DFT results

| formula | symmetry | functional | remark | result |
|---|---|---|---|---|
| Ni5Zn6 | Immm | r2SCAN | - | atomic volume 12 A^3/atom |
| CaPtGe | Pnma | r2SCAN | - | first-neighbor distance r(Pt–Ge) 2.56 Å; first-neighbor distance r(Ca–Pt) 3.01 Å |
| MoO2Br2 | Cc | r2SCAN+rVV10 | - | effective mass of electrons 1.10 m_0 |
| Bi2Ca6Pt | P-62m, hexagonal | r2SCAN+rVV10 | - | n(Pt 5d) per atom summed over filled states 9.5; barycentre of the filled part of the Pt 5d band referenced to the Fermi energy -2.83 eV; n(Bi 6s) per atom summed over filled states 1.9; barycentre of the filled part of the Bi 6s band referenced to the Fermi energy -10.92 eV; n(Bi 6p) per atom summed over filled states 4.9; barycentre of the filled part of the Bi 6p band referenced to the Fermi energy -2.41 eV |
| AlCo2Y2 | Immm, orthorhombic | r2SCAN | - | plasma frequency ω_p 3.43 eV; rms band velocity at the Fermi level 4.65 ×10⁵ m/s; product of electrical resistivity ρ and carrier mean free path λ 21.0 ×10⁻¹⁶ Ω m²; smallest intraband plasma frequency 2.76 eV; largest principal value of ω_p 4.43 eV; resistivity scaling figure of merit ρλ for the best axis 12.9 ×10⁻¹⁶ Ω m² |
| o-phosphorus(V) oxide | - | r2SCAN | - | electron DOS mass m_de 0.55 m_0; effective density of states in the conduction band at 300 K 1e+19 per cm³; energy offset of the second conduction band from the first 1.61 eV; hole mass 9.8 m_0; effective hole mass for density of states calculations 9.3 m_0; effective density of states in the valence band at 300 K 7.1e+20 per cm³ |
| GeRu3Ta2 | P4/mmm, tetragonal | r2SCAN | - | g(E_F) 0.61 per eV per atom |
| ThGa2 | I41/amd | r2SCAN | - | ⟨q_Bader⟩(Th) 1.58 e; ⟨q_Bader⟩(Ga) -0.79 e |
| InPt2Rh | P4/mmm, tetragonal | r2SCAN | metallic, and in good metals electrons carry most of the heat | B/G ratio 2.77; speed of sound (longitudinal) 4.49 km s⁻¹; transverse sound velocity 2.22 km s⁻¹; average sound speed v_avg 2.49 km s⁻¹; characteristic Debye temperature Θ 295 K; κ_ph,min 0.79 W m-1 K-1 |
| C7H6Cl2OS | P212121, orthorhombic | r2SCAN with spin–orbit coupling | - | hole-band spin splitting 0.00 meV; SOC-induced conduction-band spin splitting 0.00 meV |
| Br6Fr2LiPu | Fm-3m, cubic | r2SCAN+U | - | formation energy per atom -2.0 eV/atom |
| Cl3La3O6Te | P63/m, hexagonal | r2SCAN | - | main component V_zz of the EFG tensor at Cl -3.22 ×10²¹ V/m²; EFG asymmetry parameter η at the Cl site 0.47; absolute value of the nuclear quadrupole coupling constant of chlorine 6.36 MHz; maximum chlorine nuclear quadrupole resonance (NQR) frequency 3.29 MHz; main component V_zz of the EFG tensor at O 10.3 ×10²¹ V/m²; EFG asymmetry parameter η at the O site 0.26 |